DFT results

wurtzite LaN (P63mc), (11-20) surface plane by r2SCAN+rVV10 -> ionisation energy 2.12 eV
Al4 Sb2 Se1 Sn1 (I-42m), (102) surface plane by r2SCAN+rVV10 -> ionisation energy 5.05 eV
CdSiN2 (Pna21), (100) surface by r2SCAN+rVV10 -> ionisation energy 5.26 eV
O5 Te2 (P21), (001) surface plane by r2SCAN meta-GGA -> ionisation energy 7.42 eV
S3 Sn4 Te1 (P-1), (001) surface plane by r2SCAN+rVV10 -> ionisation energy 4.37 eV
Ga1 P3 Sr3 (Cmce), (001) surface plane by r2SCAN+rVV10 -> ionisation energy 3.46 eV
Cu2 Te3 Zr1 (C2/m), (20-1) surface plane by r2SCAN+rVV10 -> ionisation energy 4.72 eV
Co2 Ge3 O8 (Pmn21), (010) surface plane by r2SCAN meta-GGA -> ionisation energy 6.02 eV